Q: What does r2SCAN+D3(BJ) give for Na3Ca3P2Sb (space group P-62m)?
A: The calculated bandgap energy is 1.15 eV.

Q: What does PET-OMAD-S (machine-learned potential) give for Li$_{4}$BaAs$_{2}$ (space group R$\bar{3}$m)?
A: The minimum optical phonon frequency ω$_{min}$ at the Γ point (imaginary modes negative) is 77.63 cm⁻¹.

Q: What does BEEF-vdW give for HfTaNbC$_{3}$ (space group Imm2) (remark: doubtful: it includes the strain energy of another functional's geometry)?
A: The heat of formation is -0.77 eV per atom.

Task: estimate the r2SCAN meta-GGA result for ordered Mg$_{0.8}$Zn$_{0.2}$O (space group I4/m) (remark: doubtful).
Answer: directional harmonic mean hole mass ⟨1/m$_{h}$*⟩⁻¹ 2.270 m_e

Task: estimate the PBEsol0 result for Mg$_{5}$ZnO$_{6}$ (space group P$\bar{6}$m2) (at a pressure of 8 GPa).
Answer: calculated E$_{g}$^dir 5.513 eV

Task: estimate the DFT-LDA result for ordered ZnSi$_{0.5}$Ge$_{0.5}$Se$_{3}$ (space group R3) (under uniaxial strain of +1.5% in the [0001] direction).
Answer: total energy per atom referenced to zero strain 0.454 meV per atom and uniaxial stress σ (positive in tension) 0.447 GPa

Task: estimate the SG4 result for ordered Ba$_{0.5}$Sr$_{0.5}$Te (space group R$\bar{3}$m).
Answer: total (electronic + ionic) dielectric constant 12.1

Q: What does SCAN give for Sn4S2TeSe (space group Pm)?
A: The average electron effective mass is 0.32 m_e.